{"formula": "Dy1 Ni1 O3", "sg": "Pnma", "xc": "DFT (PBE)", "mean atomic volume [Å^3/atom]": 11}